{"formula": "In₄AlAs₄Bi", "sg": "Cm", "xc": "r2SCAN-L", "average volume per atom [Å^3/atom]": 29.5}
{"formula": "B₈P₆SbAs", "sg": "Amm2", "xc": "HLE16", "average electron effective mass [m0]": 0.35}
{"formula": "TaV₃Ir₂Co₄", "sg": "Amm2", "xc": "PET-OMat-S (machine-learned potential)", "modulus of rigidity (Hill average) [GPa]": 85.55, "E_Hill [GPa]": 228.6, "maximum phonon frequency at Γ (simulation cell) [cm⁻¹]": 327.8, "mixing enthalpy with respect to P4/mbm Ta₂IrCo₂ and P4/mbm V₂IrCo₂ [meV/atom]": 14.54, "Poisson's ratio (Hill)": 0.336, "polycrystalline longitudinal sound velocity [km s⁻¹]": 5.295}
{"formula": "A15 Cr₃Pt", "xc": "DFT-HSE06", "theoretical energy band gap [eV]": 0.00}
{"formula": "LaAuS₂(101̄0)", "sg": "R3̄m", "case": "7.7 Å film", "xc": "PBEsol+D3(BJ)", "theoretical energy band gap [eV]": 0.27}
{"formula": "BeCuSeTe", "sg": "Cc", "xc": "vdW-DF-cx", "DOS within ~0.4 eV of EF [states/eV per atom]": 0.555}
{"formula": "Mo₂CrMn₃", "sg": "R3̄m", "xc": "DFT-r2SCAN", "cell parameter a [Å]": 4.739, "c-axis length [Å]": 11.40}
{"formula": "LaRu₂GeN(100)", "sg": "Cmcm", "case": "7.9 Å film", "xc": "DFT-HSE06", "theoretical energy band gap [eV]": 0.00}
{"formula": "Rh₂In₅(001)", "sg": "C2/m", "case": "14.3 Å film", "xc": "BEEF-vdW", "work function Φ [eV]": 4.17}
{"formula": "luzonite (Cu₃AsS₄)", "case": "substitutional selenium impurity at the arsenic site (SeAs), 1 in 4", "xc": "DFT-PBEsol", "substitution energy [eV]": 1.27}
{"formula": "HfTiSi", "sg": "P-62m", "case": "(10-10) surface, 18.0 Å film", "xc": "DFT-HSE06", "theoretical energy band gap [eV]": 0.00}
{"formula": "Ta₂WTiC₄(100)", "sg": "I4̄m2", "case": "6.6 Å film", "xc": "DFT-HSE06", "theoretical energy band gap [eV]": 0.00}
{"formula": "SrMnRhGe2", "case": "(100) film, about 8 Å thick", "xc": "DFT-r2SCAN", "work function Φ [eV]": 3.74}
{"formula": "Ba2MgP2", "sg": "Cmc21", "xc": "DFT-r2SCAN", "formation energy per atom [eV atom⁻¹]": -1.20}
{"formula": "RhCo3Al4", "sg": "P4/mmm", "case": "Ru substituting for Rh, 1 in 4", "xc": "BEEF-vdW", "substitution energy [eV]": 0.60}
{"formula": "ZrIn3", "case": "(100) film, about 11 Å thick", "xc": "DFT-HSE06", "theoretical energy band gap [eV]": 0.00}
{"formula": "Ni₂AgIn", "sg": "P6̄m2", "case": "substitutional copper impurity at the silver site (CuAg) (site 2 of 3), 1 in 9", "xc": "r2SCAN+SOC", "DOS within ~0.4 eV of EF [states/eV per atom]": 0.904}
{"formula": "VMnGa", "sg": "I4mm", "case": "neutral V vacancy, 27-atom cell, from the pure elements", "xc": "mBEEF", "remark": "doubtful: it includes the strain energy of another functional's geometry", "E_form [eV]": 1.92}
{"formula": "Sc3Pt3CuGe2", "sg": "P-62m", "case": "(10-10) surface, 17.0 Å film", "xc": "DFT-PBEsol", "surface energy per unit area [J m⁻²]": 1.87}
{"formula": "Ba₂CuO₄(001)", "sg": "I4/mmm", "case": "12.8 Å film", "xc": "mBEEF", "remark": "doubtful: it includes the strain energy of another functional's geometry", "surface energy per unit area [J m⁻²]": 0.33}
{"formula": "two-layer pseudowollastonite (CaSiO₃)", "case": "substitutional scandium impurity at the calcium site (ScCa) (site 1 of 2), 1 in 6", "xc": "DFT-HSE06", "theoretical widest DOS gap near the Fermi level EF [eV]": 5.414, "theoretical highest occupied to lowest unoccupied eigenvalue gap [eV]": 1.056, "total spin magnetic moment of the cell [Bohr magnetons]": 1, "largest on-site spin moment [Bohr magnetons]": 0.625}
{"formula": "Co2Se2BrCl", "sg": "P-1", "xc": "DFT (LDA)", "average electron effective mass [m0]": 0.52}
{"formula": "LaAgSeTe", "sg": "R3̄m", "case": "neutral silver monovacancy (VAg), 32-atom cell", "xc": "DFT-HSE06", "theoretical widest DOS gap near the Fermi level EF [eV]": 2.213, "theoretical highest occupied to lowest unoccupied eigenvalue gap [eV]": 0.000}
{"formula": "Au4Zn3In", "sg": "P4/mmm", "xc": "DFT-r2SCAN", "cell parameter a [Å]": 4.504, "c-axis length [Å]": 6.578}